Computed values

Crystal & Symmetry & Theory & Result \\
\hline
In2Se3 & Cm & r²SCAN, without spin-orbit coupling, at 300 K & electron effective mass for density of states calculations 0.50 m₀; m*$_{DOS}$,h 2.91 m₀ \\
NaBiSe$_2$ & C2/c, monoclinic & r²SCAN+rVV10, without spin-orbit coupling, at 300 K & electron effective mass for density of states calculations 1.30 m₀; m*$_{DOS}$,h 0.61 m₀ \\
Mg2ZnS3 & Imm2 & r²SCAN & electron effective mass for density of states calculations 0.26 m₀; m*$_{DOS}$,h 3.19 m₀; closest approach in energy of the next band to the lowest conduction band in the vicinity of the CBM 1.52 eV; electron effective mass in the lightest direction 0.24 m₀; maximum directional electron effective mass 0.29 m₀; splitting between the spin-up and spin-down conduction band minima 0.00 eV \\
thortveitite-type In$_2$Ge$_2$O$_7$ & C2/m, monoclinic & a calculation of effective masses (r²SCAN on HSE06's structure, without spin-orbit coupling) & electron effective mass for density of states calculations 0.27 m₀; m*$_{DOS}$,h 5.31 m₀; average hole effective mass 3.26 m₀; closest approach in energy of the next band to the lowest conduction band in the vicinity of the CBM 4.47 eV; electron effective mass in the lightest direction 0.26 m₀; maximum directional electron effective mass 0.29 m₀ \\